{"formula": "NbRu2Mo3", "sg": "Amm2", "xc": "PET-OMAD-S (machine-learned potential)", "remark": "doubtful: the cell is unstable against strain in DFT", "shear modulus (Hill average) [GPa]": 67.79, "Young's modulus (Hill average) [GPa]": 186.8, "Poisson's ratio (Hill average)": 0.378, "longitudinal speed of sound in a polycrystal [km/s]": 5.678, "transverse speed of sound in a polycrystal [km/s]": 2.518, "elastic Debye temperature [K]": 342.4}